Computed values

| crystal | symmetry | method | HSE06 SHC [ħ/e S/cm] | collinear spin Hall conductivity from HSE06 with spins parallel to the spin current [ħ/e S/cm] |
|---|---|---|---|---|
| palladium mercury hydride (Pd₂HgH₂) | I4/mmm, No. 139 | HSE06, intrinsic part, bands filled at 300 K | 269 | 104 |
| Ir-Zn-In compound Ir₃ZnIn₂ | P3̄m1, No. 164 | HSE06, intrinsic part, bands filled at 300 K | 264 | 6 |
| thorium platinum bismuth hydride (ThPtBiH) | F4̄3m, No. 216 | HSE06, intrinsic part, bands filled at 300 K | 1 | 0 |
| sodium platinum arsenide (NaPtAs) | P2₁3, No. 198 | HSE06, intrinsic part, bands filled at 300 K | 360 | 89 |